First-principles data

Crystal & Symmetry & Case & experiment & Method & Largest local spin magnetic moment μ$_{spin}$ [μB] \\
\hline
AgMnPO$_{4}$ (silver manganese phosphate) & P-1, #2 & - & - & r2SCAN & 4.570 \\
MnS (manganous sulfide) & P6$_{3}$/mmc, #194 & -0.8% [11-20] uniaxial strain & unstrained MnS (α, Fm-3m): ordered moment = 5 μB (for Mn, 4.2 K) & PBE & 3.798 \\